{"compound": "monoclinic CsRbNa4Ag6P4", "space_group": "P2/m, no. 10", "method": "r2SCANh", "remark": "doubtful: it includes the strain energy of another functional's geometry", "energy relative to the composition-weighted average of RbNa2Ag3P2 and CsNa2Ag3P2 in their R-3m forms [meV per atom]": 0.684}